First-principles data

| formula | space group | system | method | remark | result |
|---|---|---|---|---|---|
| Sc6TeSe | Amm2 | +1% biaxial strain in the (001) plane | GGA-PBEsol | - | volume per atom 21.9 A^3/atom |
| FeCoNi6 | Cmcm | ε_biax = +1% in the (010) plane | GGA-PBEsol | - | length of lattice vector a 4.967 Å; b 13.75 Å; unit-cell edge length c 4.965 Å; density ρ 9.149 g/cm³; nearest-neighbor distance averaged over all atoms 2.442 Å; shortest Ni–neighbor distance in the first coordination shell 2.437 Å |
| BaYCuNiO5 | P4mm | - | PET-OMat-S (machine-learned potential) | - | volume per atom 12.8 A^3/atom |
| Hf5Mn3 | P4/mmm | - | PET-OMat-S (machine-learned potential) | - | enthalpy of formation -0.10 eV per atom |
| FeMnPt3Ni | P4mm | pressurized to 6 GPa | WC | not the ground state | total magnetic moment per atom 1.15 Bohr magnetons per atom |
| Ba3LaZn4 | P4/mmm | - | HSE | doubtful: it includes the strain energy of another functional's geometry | enthalpy of formation -0.17 eV per atom |
| yttrium hypocarbide electride | - | under +1.8% shear between [0001] and [11-20] | MACE-MPA-0 (machine-learned potential) | - | E_strained − E_unstrained 0.148 meV per atom; shearing stress 0.118 GPa |
| PdNiInSn | P4mm | -3.6% uniaxial strain along [001] | r²SCAN | - | length of lattice vector a 3.656 Å; unit-cell edge length c 5.261 Å; density ρ 9.415 g/cm³; nearest-neighbor distance averaged over all atoms 2.572 Å; shortest Pd–neighbor distance in the first coordination shell 2.553 Å; longest Pd bond length in the first coordination shell 3.074 Å |
| SrCa5Se6 | C2/m | - | GGA-PBEsol | doubtful | average electron effective mass 0.37 m_0 |
| ordered Li0.5Na0.5BiTe2 | Imma | Imma site ordering, fraction of unlike pairs = 62% | SOGGA | doubtful: it includes the strain energy of another functional's geometry | enthalpy of formation -0.42 eV per atom |
| Sc4P2SbAsO16 | Immm | +2.4% uniaxial strain along [010] | HSE | - | calculated band gap E_g 2.82 eV |
| As2WTe3 | P-3m1 | on the lattice of As2SbTe3 | LDA | - | average DOS within approximately ±0.4 eV of the Fermi level 0.666 states/eV per atom |